Calculated properties

We ran r2SCAN meta-GGA on interstitial Be in Mo2C (Pbcn) and found that its interstitial beryllium binding energy is -1.64 eV, its ΔV on adding one Be atom is 7.2 Å3 and its change in total magnetic moment of the cell on adding one Be atom is 0.00 μ_B.
We ran r2SCAN meta-GGA on a tetragonal TaIr₃Al₂(103) slab (P4/mmm) and found that its surface formation energy is 2.42 J/m².
When trigonal BaSiTeO₆ (P312) is calculated with r²SCAN+rVV10, the magnetic moment is 0.00 μB per atom.
We ran r²SCAN+rVV10 on monoclinic CaLaMgTaO₆ (Pc) and found that its enthalpy of formation is -3.46 eV per atom.